When near-interface trivalent silicon (two Si back bonds, one O back bond), HfO₂/SiO₂ bilayer on Si(001) (0.6 Å into the Si from interface 1, the upper (001) face of Si against SiO2, total charge 0, reaction: Si-H + HF → Si-F + H2) is calculated with r2SCAN+rVV10 (remark: one path at one site in one model; not checked against measurements), the energy of the initial state relative to the neutral passivated site alone and HF in the gas is 0.28 eV, the energy of the transition state relative to the neutral passivated site alone and HF in the gas is 1.04 eV, the energy of the final state relative to the neutral passivated site alone and HF in the gas is -1.66 eV and the reaction energy from separated reactants to separated products is -1.30 eV. We ran r2SCAN+rVV10 on a Ga dangling bond with two As and one O back-bond near the Al₂O₃/Ga-terminated GaAs(001) interface (0.8 Å into the GaAs from interface 1, the upper cation-terminated (001) face of GaAs against Al2O3, total charge 0, reaction: Ga-H + HF → Ga-F + H2) (remark: one path at one site in one model; the start is hardly a minimum; not checked against measurements) and found that its energy of the initial state relative to the neutral passivated site alone and HF in the gas is 0.62 eV. We ran r2SCAN+rVV10 on a C dangling bond (backed by three C, a C on a Si site of the top layer) near the interface of SiO2 on the polar faces of 4H-SiC (model 4) (0.9 Å into the 4H-SiC from interface 1, the Si face, (0001), of 4H-SiC against SiO2, total charge 0, reaction: C-H + HF → C-F + H2) (remark: one path at one site in one model; an end point may not be fully relaxed; not checked against measurements) and found that its energy of the initial state relative to the neutral passivated site alone and HF in the gas is -0.11 eV, its energy of the final state relative to the neutral passivated site alone and HF in the gas is 0.85 eV and its reaction energy from separated reactants to separated products is 0.77 eV. We ran HISS on a Si dangling bond back-bonded to two O atoms and one Si atom near the SiO₂/Si₀.₇₅Ge₀.₂₅(110) interface (Si₀.₇₅Ge₀.₂₅ strained to Si) (1.4 Å into the amorphous SiO2 from interface 1, total charge 0, reaction: Si-H + HF → Si-F + H2) (remark: one path at one site in one model; not checked against measurements) and found that its energy of the initial state relative to the neutral passivated site alone and HF in the gas is -0.26 eV, its energy of the transition state relative to the neutral passivated site alone and HF in the gas is 1.40 eV and its reaction energy from separated reactants to separated products is -1.37 eV. We ran r2SCAN+rVV10 on a Si dangling bond (backed by three Si, a centre of the Pb family) near the interface of Si2N2O on Si(001) (0.8 Å into the Si from interface 1, total charge 0, reaction: Si-H + HF → Si-F + H2) (remark: one path at one site in one model; an end point may not be fully relaxed; not checked against measurements) and found that its energy of the initial state relative to the neutral passivated site alone and HF in the gas is 0.40 eV, its energy of the transition state relative to the neutral passivated site alone and HF in the gas is 0.74 eV, its energy of the final state relative to the neutral passivated site alone and HF in the gas is -0.50 eV and its reaction energy from separated reactants to separated products is -1.00 eV. When the •Ge≡O3 defect near the GeO₂/Ge(001) interface (3.7 Å into the amorphous GeO2 from interface 2, total charge 0, reaction: Ge-H + HF → Ge-F + H2) is calculated with HISS (remark: one path at one site in one model; not checked against measurements), the energy of the initial state relative to the neutral passivated site alone and HF in the gas is -0.30 eV, the energy of the transition state relative to the neutral passivated site alone and HF in the gas is 1.70 eV, the energy of the final state relative to the neutral passivated site alone and HF in the gas is -0.25 eV and the reaction energy from separated reactants to separated products is -0.23 eV. We ran DFT-r2SCAN on a Si dangling orbital (•Si≡Ge2Si) in the near-interface region of HfO₂/SiO₂ on (001)-oriented Si₀.₇₅Ge₀.₂₅ strained to the Si lattice (0.6 Å into the Si0.75Ge0.25 from interface 4, the lower (001) face of Si0.75Ge0.25 against SiO2, total charge 0, reaction: Si-H + HF → Si-F + H2) (remark: one path at one site in one model; not checked against measurements) and found that its energy of the initial state relative to the neutral passivated site alone and HF in the gas is -0.17 eV, its energy of the transition state relative to the neutral passivated site alone and HF in the gas is 1.47 eV and its reaction energy from separated reactants to separated products is -0.84 eV. We ran r2SCAN+rVV10 on near-interface Si dangling bond (back bonds: 2 Si, 1 O) in SiO₂ on Si(001) (1.2 Å into the Si from interface 1, total charge 0, reaction: Si-H + HF → Si-F + H2) (remark: one path at one site in one model; the reactants have a lower arrangement; not checked against measurements) and found that its energy of the initial state relative to the neutral passivated site alone and HF in the gas is -0.20 eV.